Simulation summary

Formula; System; Functional; Remark; Thermodynamic charge-state transition energy (+1/-1) from the valence band top of SnO [eV]
interstitial H near the interface of amorphous Al2O3 on SnO(001); 0.0 Å into SnO from interface 1, bonded to 1 O in charge state +1 and to 1 Sn in charge state -1; r²SCAN+rVV10; "one site in one model; one charge is only metastable; its depth differs with its charge; the same calculation in HSE06 missed its lab check"; 1.04